ZnMgC (F-43m) was studied in DFT (LDA), where its median energy of the optical transitions equals 4.368 eV. NiAg2W3 (P4/mmm) (on the lattice of W3Ir2Ni) was studied in DFT-r2SCAN, where its density of states within about 0.2 eV of the Fermi level equals 0.947 states/eV per atom, its shear modulus (Hill average) equals 88.37 GPa, its Young's modulus (Hill average) equals 241.0 GPa, its elastic constant C11 equals 381.1 GPa, its elastic constant C12 equals 218.1 GPa and its elastic constant C13 equals 271.1 GPa. Within HSE06+D3(BJ), C12H16CdN2O8 (C2/m) is found to have a calculated smallest direct gap of 5.000 eV. RhMgSi2 (P21/m) was studied in DFT (LDA) (remark: doubtful: it includes the strain energy of another functional's geometry), where its formation energy equals -0.52 eV per atom. Ta6FeSb2 (P-62m) was studied in TM, where its volume equals 17.7 Å³ per atom. Cd3FeLu4 (P4/mmm) was studied in r2SCAN+rVV10, where its density of states within about 0.2 eV of the Fermi level equals 0.498 states/eV per atom. SnCu3O4 (Amm2) was studied in BEEF-vdW (remark: doubtful: it includes the strain energy of another functional's geometry), where its energy relative to the I-42m order equals 23.43 meV/atom. Within DFT-r2SCAN, Y3TiO (Pm-3m) is found to have a volume of 22.5 Å³ per atom.